* Mg2HfZrCu4 in P4/mmm, tetragonal: SCAN electronic density of states near the Fermi level (within about 0.2 eV) 0.431 states/eV per atom
* TaW2CN2 in Cm, monoclinic: HSE electronic density of states near the Fermi level (within about 0.2 eV) 0.265 states/eV per atom
* TiV3Ru4 in P4/mmm: HSE electronic density of states near the Fermi level (within about 0.2 eV) 0.844 states/eV per atom
* HfAu2Zn in P4/mmm, tetragonal: DFT-LDA electronic density of states near the Fermi level (within about 0.2 eV) 0.601 states/eV per atom, average vF 6.181 10⁵ m/s
* InAl3N2As2 in P3m1, trigonal, +3.6% [1-100]/[11-20] shear strain: DFT-LDA electronic density of states near the Fermi level (within about 0.2 eV) 0.085 states/eV per atom, total energy per atom referenced to zero strain 2.652 meV atom⁻¹, shear stress component 1.329 GPa
* LiBaN in P42/mmc, tetragonal: GGA-PBEsol electronic density of states near the Fermi level (within about 0.2 eV) 0.102 states/eV per atom, VRH shear modulus G 18.37 GPa, Young's modulus (Voigt–Reuss–Hill average) 48.84 GPa, C11 84.62 GPa, C12 21.00 GPa, C13 31.70 GPa
* HfCoNiSi3 in R3m, +1% biaxial strain in the (0001) plane: r²SCAN electronic density of states near the Fermi level (within about 0.2 eV) 0.324 states/eV per atom, total energy per atom referenced to zero strain 2.518 meV atom⁻¹, average in-plane stress (σxx + σyy)/2 (tensile > 0) 2.748 GPa
* Pt4Ta3Nb in I4/mmm: r²SCAN electronic density of states near the Fermi level (within about 0.2 eV) 0.522 states/eV per atom